Computed values

formula; system; theory; remark; ⁹¹Zr nuclear quadrupole coupling constant (NQCC) [MHz]; N↑ − N↓ in the atom's Voronoi cell [electrons]
monoclinic ZrO2; (Nb_Zr + F_i) complex, charge +1, spin 1/2, about C1 symmetry, nucleus: Zr with 7 O at 2.05 to 2.28 Å, 3.03 Å from the atom with the most spin; DD-PBE0 on HSE06 geometries; a lower, rearranged state exists; -21.5; -0.006